- amorphous SiO2 with 4.1 OH per nm², C atom (in C4H12NSi; bonded to N and 3 C) of the adsorbed product of the step O-H* + SiH2(NHtBu)2 → O-SiH2(NHtBu)* + tBuNH2, coverage 0.69 per nm²: PBEsol ΔSCF on r2SCAN+rVV10 geometries (remark: its lab check passed, but had no case like this; one small patch, and a learned potential made the glass; the surface is metastable, as it has a lower form; the product may have lower forms) C 1s core ionization energy (relative to the vacuum level of the surface with no adsorbate, calibrated using one experimental peak) 291.65 eV